First-principles data

Calculations on an O atom (bonded to 1 In, 1 Ga and 2 Zn; 3.46 Å from the defect) at an O vacancy (charge 0; the missing O was bonded to 2 In, 1 Ga and 1 Zn; nearest metals Ga at 1.4 Å, In at 2.0 Å, Zn at 2.5 Å, In at 2.7 Å and Zn at 3.2 Å) in InGaZnO₄ in the amorphous phase with LAK on r²SCAN geometries (remark: such values missed their lab check; a learned potential made the glass) yield a C_Q (e²qQ/h) of ¹⁷O of 2.83 MHz.

Calculations on SiH3(NMe2) adsorbed on Mo(110), with half a layer of O in threefold hollows (2×1) (coverage 0.89 per nm², reacted: split into SiC2H8N (on Mo and O) and H (on Mo), 1 Si-H bond opened) with r²SCAN+rVV10 (remark: not checked against measurements; other products may be lower) yield a reactive adsorption energy from the gas (negative if exothermic) of -2.04 eV.

Calculations on the reaction N-[C2H6ClSi]* + MoCl5 → N-MoCl4* + [C2H6ClSi]Cl at a full inhibitor layer of dichlorodimethylsilane (bound by SiMe2Cl2 + H* → SiC2H6Cl* + HCl; 2.6 per nm²) on amorphous Si₃N₄ film surface with NH₂ and NH site densities of 4.3 and 4.3 nm⁻², respectively (1.16 nm² supercell) with rev-vdW-DF2//r²SCAN+rVV10 (remark: not checked against measurements; from a constrained structure, not a true saddle; its edge-sharing tetrahedra may be unusually reactive; its electronic state is in doubt; one patch of a glass that a learned potential made; the slab has a lower form) yield an activation barrier relative to the adsorbed state of 3.59 eV.

With optB88-vdW//rev-vdW-DF2, we obtain for CH₃CH₂CH₂(ads) → CH₃CH₂CH(ads) + H(ads) on the Ir(211) surface (remark: the same calculation in rev-vdW-DF2 missed its lab check) an E_a from the adsorbed reactant of 0.12 eV.

Calculations on Ta at an interstitial site (Taᵢ) in diamond cubic Si (net spin moment: 1 μB for charge 0, 0 μB for charge -1) with r2SCAN (remark: such energies were too low in their lab check) yield a vertical optical ionization energy, electron to the conduction band, initial charge state -1 of 0.17 eV, a vertical emission energy for radiative hole capture at charge state -1 of 0.60 eV and a vertical absorption energy for exciting a valence band electron to the defect at charge 0 of 0.73 eV.

Calculations on F incorporated on the O sublattice (F_O) in C-type Y₂O₃ (charge -1, atom: O with 4 Y at 2.21 to 2.30 Å and 1 F at 2.56 Å, 2.6 Å from the defect) with PBEsol ΔSCF on r²SCAN geometries (remark: such values missed their lab check) yield an O 1s core-level binding energy shift from the defect-free crystal of -0.46 eV.

Calculations on wurtzite Ga₀.₇₅Sc₀.₂₅N with 33.3% Al on the cation sublattice (fully relaxed, single Ga₂₀Al₁₆Sc₁₂N₄₈ SQS) with LDA (remark: not checked against measurements) yield a static dielectric tensor component ε_11 = ε_22 at constant strain (3 ∥ c) of 10.09 and an ε_zz (static, z ∥ c) at constant strain of 12.77.

Calculations on the transition state for gas-phase oxidative addition of HCl to Co(CH₂CHCH₂)(CO)₂ to give CoH(CH₂CHCH₂)Cl(CO)₂ (on the singlet potential energy surface) with ωB97X-D3(BJ) yield an unsigned imaginary frequency ν_i of 529 cm⁻¹ and a sum of Hirshfeld atomic charges Σq over the fragment from reactant 1 of 0.10 e.